Calculated properties

* InAlO3 (space group R3c), -1.5% biaxial strain in the (0001) plane, other dimensions held: optB88-vdW calculated direct gap Eg,dir 2.718 eV